Simulation summary

CsMg2RhTa3O11(OH) (P-1) by r²SCAN -> net magnetization 0.00 μ_B/atom
Zr10Ir3Bi3O2 (P-62m) by GGA-PBEsol -> volume per atom 18.3 A^3/atom
tetragonal InCd5Cu2S8 (110) surface (P-42m), slab: large by RPBE -> ΔE_COOH* (RPBE) -0.82 eV, ΔE_HCOO* (RPBE) -0.19 eV, ΔE_COOH* − ΔE_HCOO* calculated with RPBE -0.63 eV
tetragonal SiTe4O4F20 (I-4) by DD-r²SCANH with spin-orbit coupling -> DD-r²SCANH direct–fundamental gap difference Eg,dir − Eg 0.00 eV